First-principles data

When a shorted capacitor of wurtzite Al0.67Sc0.33N (0001) between Ti-ended TiN(111) electrodes (8 cation planes thick, ordered alloy with zigzag chains of the rarer cation, rock-salt TiN strained to fit the film, abrupt single-domain model, with Mo in place of the metal of the electrode's first plane at its top interface, at the top electrode) is calculated with spin-polarized r²SCAN+rVV10 on geometries relaxed without spin (remark: the same calculation in r2SCAN+rVV10 missed its lab check; the electrode is strained by up to 5.6%; an electrode reconstructed; includes any change in the interface's bonding), the change in the electron barrier on polarization switching (pointing away from the electrode minus toward it) is -0.82 eV.
We ran LDA on r²SCAN+rVV10 geometries on a polar o-phase (Pca21) Hf₀.₅Zr₀.₅O₂ (111) layer between two grounded Pt (111) contacts (6 cation planes thick, ordered alloy, fcc Pt strained to fit the film, abrupt single-domain model, polarization counted from cubic fluorite, with 1/2 N added for each outermost cation at its top interface, at the bottom electrode) (remark: the same calculation in r2SCAN+rVV10 missed its lab check; an electrode reconstructed; includes any change in the interface's bonding) and found that its change in the electron barrier on polarization switching (pointing away from the electrode minus toward it) is -0.02 eV.
We ran r²SCAN+rVV10 on an orthorhombic (Pca2_1) Hf₀.₅Zr₀.₅O₂(001) ferroelectric capacitor with Ti-terminated TiN(111) electrodes at zero bias (8 cation planes thick, ordered alloy, rock-salt TiN strained to fit the film, abrupt single-domain model, polarization counted from cubic fluorite, with 1/2 O removed and 1/2 N added for each outermost cation at its top interface, at the top electrode) (remark: this method missed its lab check; includes any change in the interface's bonding) and found that its change in the electron barrier on polarization switching (pointing away from the electrode minus toward it) is 0.58 eV and its effective screening length is 0.054 Å.